formula	system	functional	average Born effective charge of Be [e]	average Born effective charge of Zr [e]	average Born effective charge of O [e]
monoclinic ZrO2, space group P21/c, doped with beryllium (3.12% of cation sites) and containing 1.56% compensating oxygen vacancies	epitaxially strained to the (001) plane of the polar phase at -2% biaxial strain, in its own lowest-energy orientation, single Zr31BeO63 SQS	r2SCAN+rVV10	2.01	5.29	-2.63